Simulation summary

Formula  Space group  System  Functional  Remark  Result
o-hafnium(IV) oxide  #29  Sr incorporated on the Hf sublattice adjacent to N incorporated on the O sublattice, charge -1, at a 3-fold site of O, C1 symmetry, atom: the defect's N, with 1 O, 3 Hf and 1 Sr as neighbours  PBEsol at r2SCAN's lattice  -  largest wavenumber from the one-atom partial Hessian (rest of the lattice frozen) 694 cm⁻¹
4H-carborundum  -  Mg incorporated on the Si sublattice, 4H polytype, charge -1, nearly C3v symmetry, atom: the defect's Mg, with 4 C as neighbours  DFT (r2SCAN)  -  largest wavenumber from the one-atom partial Hessian (rest of the lattice frozen) 395 cm⁻¹; second-highest vibrational wavenumber from the single-atom partial Hessian (all other atoms frozen) 380 cm⁻¹; lowest vibrational wavenumber from the single-atom partial Hessian (all other atoms frozen) 330 cm⁻¹
B4 zinc monoxide  -  Si incorporated on the Zn sublattice adjacent to N incorporated on the O sublattice, charge +1, Cs symmetry, atom: the defect's Si, with 3 O and 1 N as neighbours  DFT (r2SCAN)  -  largest wavenumber from the one-atom partial Hessian (rest of the lattice frozen) 634 cm⁻¹; second-highest vibrational wavenumber from the single-atom partial Hessian (all other atoms frozen) 573 cm⁻¹; lowest vibrational wavenumber from the single-atom partial Hessian (all other atoms frozen) 568 cm⁻¹
zinc-blende ZnS  #216  S on the Zn site, charge 0, C3v symmetry, atom: the defect's S, with 3 S as neighbours  DFT (r2SCAN)  the structure may be metastable in r2SCAN; the structure changed as it relaxed; may depend on the cell's size and k-points  largest wavenumber from the one-atom partial Hessian (rest of the lattice frozen) 253 cm⁻¹; second-highest vibrational wavenumber from the single-atom partial Hessian (all other atoms frozen) 188 cm⁻¹; lowest vibrational wavenumber from the single-atom partial Hessian (all other atoms frozen) 187 cm⁻¹
zinc-blende GaAs  F-43m  S on As's site next to interstitial H, charge 0, C3v symmetry, atom: the defect's H, with 1 Ga as neighbours  DFT (r2SCAN)  -  largest wavenumber from the one-atom partial Hessian (rest of the lattice frozen) 1719 cm⁻¹; second-highest vibrational wavenumber from the single-atom partial Hessian (all other atoms frozen) 752 cm⁻¹; lowest vibrational wavenumber from the single-atom partial Hessian (all other atoms frozen) 751 cm⁻¹
monoclinic ZrO2  P21/c  interstitial O, charge -2, C1 symmetry, atom: the defect's O, with 3 Zr and 4 O as neighbours  RPBE at r2SCAN's lattice  -  largest wavenumber from the one-atom partial Hessian (rest of the 72-site supercell frozen, one k-point) 536 cm⁻¹
BN  F-43m  C on N's site next to O on N's site, charge +1, C1 but nearly Cs symmetry, atom: the defect's C, with 4 B as neighbours  DFT (r2SCAN)  -  largest wavenumber from the one-atom partial Hessian (rest of the lattice frozen) 993 cm⁻¹; second-highest vibrational wavenumber from the single-atom partial Hessian (all other atoms frozen) 883 cm⁻¹; lowest vibrational wavenumber from the single-atom partial Hessian (all other atoms frozen) 761 cm⁻¹; largest wavenumber from the one-atom partial Hessian (rest of the 96-site supercell frozen, one k-point) 978 cm⁻¹
cubic indium monophosphide  #216  O incorporated on the P sublattice adjacent to C incorporated on the P sublattice, charge 0, Cs symmetry, atom: the defect's C, with 4 In as neighbours  DFT (r2SCAN)  the structure may be metastable in r2SCAN  largest wavenumber from the one-atom partial Hessian (rest of the lattice frozen) 553 cm⁻¹; second-highest vibrational wavenumber from the single-atom partial Hessian (all other atoms frozen) 517 cm⁻¹; lowest vibrational wavenumber from the single-atom partial Hessian (all other atoms frozen) 469 cm⁻¹
sinoite (disilicon dinitride oxide)  -  vacant Si site adjacent to F incorporated on the O sublattice, charge -1, C1 symmetry, atom: the defect's F, with 1 Si as neighbours  DFT (r2SCAN)  -  largest wavenumber from the one-atom partial Hessian (rest of the lattice frozen) 717 cm⁻¹; second-highest vibrational wavenumber from the single-atom partial Hessian (all other atoms frozen) 229 cm⁻¹; lowest vibrational wavenumber from the single-atom partial Hessian (all other atoms frozen) 198 cm⁻¹
bixbyite In2O3  Ia-3  Mg on In's site next to N on O's site, charge +1, C1 symmetry, atom: the defect's N, with 1 O, 1 Mg and 2 In as neighbours  DFT (r2SCAN)  -  largest wavenumber from the one-atom partial Hessian (rest of the lattice frozen) 769 cm⁻¹; second-highest vibrational wavenumber from the single-atom partial Hessian (all other atoms frozen) 421 cm⁻¹; lowest vibrational wavenumber from the single-atom partial Hessian (all other atoms frozen) 371 cm⁻¹
diamond cubic Si  Fd-3m  S on Si's site next to Se on Si's site, charge 0, C3v symmetry, atom: the defect's S, with 3 Si as neighbours  RPBE at r2SCAN's lattice  -  largest wavenumber from the one-atom partial Hessian (rest of the 64-site supercell frozen, one k-point) 280 cm⁻¹
alpha-aluminum(III) oxide  -  Y incorporated on the Al sublattice adjacent to N incorporated on the O sublattice, charge +1, C1 symmetry, atom: the defect's N, with 1 O, 3 Al and 1 Y as neighbours  HSE06 at r2SCAN's lattice  -  largest wavenumber from the one-atom partial Hessian (rest of the lattice frozen) 740 cm⁻¹
quartz-type germanium(IV) oxide  -  H at an interstitial site, charge +1, C1 symmetry, atom: the defect's H, with 1 O as neighbours  DFT (r2SCAN)  -  largest wavenumber from the one-atom partial Hessian (rest of the lattice frozen) 3165 cm⁻¹; second-highest vibrational wavenumber from the single-atom partial Hessian (all other atoms frozen) 1198 cm⁻¹; lowest vibrational wavenumber from the single-atom partial Hessian (all other atoms frozen) 665 cm⁻¹
wurtzite AlN  P63mc  O on N's site next to Ti on Al's site, charge -1, C1 symmetry, atom: the defect's O, with 3 Al and 1 Ti as neighbours  DFT (r2SCAN)  -  largest wavenumber from the one-atom partial Hessian (rest of the lattice frozen) 611 cm⁻¹; second-highest vibrational wavenumber from the single-atom partial Hessian (all other atoms frozen) 467 cm⁻¹; lowest vibrational wavenumber from the single-atom partial Hessian (all other atoms frozen) 429 cm⁻¹
C  Fd-3m  F on C's site, charge -2, C1 symmetry, atom: the defect's F, with 1 C as neighbours  DFT (r2SCAN)  -  largest wavenumber from the one-atom partial Hessian (rest of the lattice frozen) 896 cm⁻¹; second-highest vibrational wavenumber from the single-atom partial Hessian (all other atoms frozen) 401 cm⁻¹; lowest vibrational wavenumber from the single-atom partial Hessian (all other atoms frozen) 343 cm⁻¹
Cu2O  Pn-3m  Cl on O's site next to N on O's site, charge 0, Cs symmetry, atom: the defect's N, with 5 Cu as neighbours  DFT (r2SCAN)  the structure may be metastable in r2SCAN  largest wavenumber from the one-atom partial Hessian (rest of the lattice frozen) 669 cm⁻¹; second-highest vibrational wavenumber from the single-atom partial Hessian (all other atoms frozen) 616 cm⁻¹; lowest vibrational wavenumber from the single-atom partial Hessian (all other atoms frozen) 555 cm⁻¹
rutile (titanium(IV) oxide)  -  H at an interstitial site adjacent to Ga incorporated on the Ti sublattice, charge 0, C1 symmetry, atom: the defect's H, with 1 O and 1 Ti as neighbours  DFT (r2SCAN)  the perfect host has unstable modes in r2SCAN  largest wavenumber from the one-atom partial Hessian (rest of the lattice frozen) 3436 cm⁻¹; second-highest vibrational wavenumber from the single-atom partial Hessian (all other atoms frozen) 1042 cm⁻¹; lowest vibrational wavenumber from the single-atom partial Hessian (all other atoms frozen) 754 cm⁻¹
zinc-blende GaP  F-43m  O on P's site, charge +1, C3v symmetry, atom: the defect's O, with 3 Ga as neighbours  DFT (r2SCAN)  -  largest wavenumber from the one-atom partial Hessian (rest of the lattice frozen) 391 cm⁻¹; second-highest vibrational wavenumber from the single-atom partial Hessian (all other atoms frozen) 389 cm⁻¹; lowest vibrational wavenumber from the single-atom partial Hessian (all other atoms frozen) 258 cm⁻¹
wurtzite gallium mononitride  -  N self-interstitial adjacent to Al incorporated on the Ga sublattice, charge +2, C1 symmetry, atom: the defect's N, with 1 N and 1 Al as neighbours  DFT (r2SCAN)  -  largest wavenumber from the one-atom partial Hessian (rest of the lattice frozen) 1387 cm⁻¹; second-highest vibrational wavenumber from the single-atom partial Hessian (all other atoms frozen) 280 cm⁻¹; lowest vibrational wavenumber from the single-atom partial Hessian (all other atoms frozen) 207 cm⁻¹
2H-tungsten(IV) selenide  -  P incorporated on the Se sublattice adjacent to O incorporated on the Se sublattice, 2H polytype, at the measured lattice, charge -1, C3v symmetry, atom: the defect's O, with 3 W as neighbours  DFT (r2SCAN)  -  largest wavenumber from the one-atom partial Hessian (rest of the lattice frozen) 531 cm⁻¹; second-highest vibrational wavenumber from the single-atom partial Hessian (all other atoms frozen) 470 cm⁻¹; lowest vibrational wavenumber from the single-atom partial Hessian (all other atoms frozen) 467 cm⁻¹